Computed values

With r²SCAN+U, we obtain for Li3MgNi3O8 in P1 a calculated E_gap of 0.73 eV.
Calculations on CaPd2Ag in P4/mmm with DFT-r2SCAN yield a dip position in the reflection spectrum of 480 nm and a reflectance at the dip of 41 %.
With DFT-r2SCAN, we obtain for Sc5Mg2Pd2Pt in P4/mbm, no. 127 an interband imaginary permittivity ε″ at 3 eV of 7.3 and an interband imaginary permittivity ε″ at 5 eV of 10.
With r²SCAN+rVV10, we obtain for Bi3InTe4 in I4/mmm, no. 139 a dip position in the reflection spectrum of 630 nm and a reflectance at the dip of 68 %.
Calculations on Rb2CrO3 in C2/c, no. 15 with r²SCAN+U yield a T_C of 20 K, a mean-field transition temperature T_MF of 126 K, a Weiss temperature of 126 K, a bandwidth of the spin-wave dispersion of 65 meV, a spin stiffness D of 12 meV Å² and an A_exch of 0.10 pJ/m.
Calculations on CuNi2(PO4)2 in P-1, no. 2 with r²SCAN+U yield an average Cu Bader charge of 1.29 e, an average Ni Bader charge of 1.42 e, an average P Bader charge of 3.87 e and an average O Bader charge of -1.48 e.
With r²SCAN+rVV10, we obtain for Ba2Sc2Bi2As in I4/mmm, no. 139 a N(E_F) with SOC of 0.89 per eV per atom.
With DFT-r2SCAN, we obtain for SrNbRuAs2 in I-4m2 an interband imaginary permittivity ε″ at 0.5 eV of 25, an interband imaginary permittivity ε″ at 0.75 eV of 23, an interband imaginary permittivity ε″ at 1 eV of 20, an interband imaginary permittivity ε″ at 1.25 eV of 20, an interband imaginary permittivity ε″ at 1.5 eV of 13 and an interband imaginary permittivity ε″ at 2 eV of 15.
With r²SCAN+rVV10, we obtain for CaTiSb3 in Pbcm a magnetic moment of 0.04 Bohr magnetons per atom.
Calculations on Ca3Ir in Pnma, no. 62 with DFT-r2SCAN yield a real part ε_1 of the complex permittivity for 633 nm light of -2.7 and an imaginary permittivity ε″ at 633 nm of 14.
Calculations on BaAu10Sb in Pmmm with DFT-r2SCAN yield a closest Au–Au contact distance of 2.77 Å, a nearest-neighbour bond length d(Au–Sb) of 3.01 Å and a nearest-neighbour bond length d(Ba–Au) of 3.37 Å.
Calculations on C22H38N2O6S2 in P-1, no. 2 with r²SCAN+rVV10 yield a main component V_zz of the EFG tensor at N of -2.06 ×10²¹ V/m², a N-site field-gradient asymmetry parameter of 0.91, an absolute value of eQV_zz/h at the nitrogen nucleus of 1.02 MHz, a highest-frequency N NQR line of 0.994 MHz, a main component V_zz of the EFG tensor at S of 0.76 ×10²¹ V/m² and a S-site field-gradient asymmetry parameter of 0.68.
With DFT-r2SCAN, we obtain for Y6PdAs2Se3 in C2/m, no. 12 an unscreened Drude plasma frequency ħω_p of 2.48 eV, a smallest eigenvalue of the unscreened plasma frequency tensor of 1.94 eV, a lowest plasmon energy of 15.85 eV, an opaque-surface solar absorptance α_sol of 57 %, a luminous transmittance of a 10 nm thick film of 61 % and a width of the hyperbolic frequency range of 0.00 eV.
Calculations on TaNbMoMn in F-43m with DFT-r2SCAN yield an unscreened plasma frequency of 5.66 eV, a root mean square (RMS) electron velocity on the Fermi surface of 7.42 ×10⁵ m/s, a λ × ρ_0 of 11.9 ×10⁻¹⁶ Ω m² and a current spin polarization of -49 %.
Calculations on KBaI2Br in Cmcm with r²SCAN+rVV10 yield an effective mass of electrons of 0.72 m_0.
With r²SCAN+rVV10 shifted to the HSE06 gap, we obtain for Cs2La2PaSe6 in C2/m, no. 12 a refractive index along c* at a wavelength of 589 nm of 2.11, a refractive index n_b at 589 nm of 2.37 and a refractive index for 589 nm light polarised parallel to the a-axis of 2.38.
With DFT-r2SCAN, we obtain for Mg3MnS4 in P2/c, no. 13 a heat of formation of -1.52 eV atom⁻¹.
With DFT-r2SCAN, we obtain for La3Ag9Au2 in Immm, no. 71 a mean atomic volume of 22.1 A^3/atom.
With DFT-r2SCAN, we obtain for Ti6CuSb2 in P-62m, no. 189 a rigidity modulus of 65.6 GPa, an E-modulus of 167 GPa, a Poisson coefficient of 0.27, a volumetric mass density of 6.21 g/cm3, a K of 119 GPa and an elastic anisotropy index Aᵁ of 0.22.
With DFT-r2SCAN, we obtain for Fe5As in C2/m, no. 12 a main component V_zz of the EFG tensor at As of 1.30 ×10²¹ V/m², an As-site field-gradient asymmetry parameter of 0.90, an absolute value of eQV_zz/h at the arsenic nucleus of 9.77 MHz and a highest-frequency As NQR line of 5.51 MHz.
With DFT-r2SCAN, we obtain for Y3Ni6Sn5 in Immm, no. 71 a calculated E_gap of 0.00 eV.
With r²SCAN+rVV10, we obtain for 1T-zirconium disulphide in P-3m1, no. 164 an absolute value of eQV_zz/h at the sulfur nucleus of 0.148 MHz and a highest-frequency S NQR line of 0.074 MHz.
Calculations on V3NiAl2C in Fd-3m, no. 227 with DFT-r2SCAN yield a heat of formation of -0.56 eV atom⁻¹.
Calculations on stannic selenide in Fd-3m, no. 227 with r²SCAN+rVV10 yield a linear pressure coefficient of E_g of -70.4 meV/GPa, a calculated dE_g/d ln V of 2.83 eV, a calculated a_V (lowest direct gap) of 1.69 eV and a K of 40.2 GPa.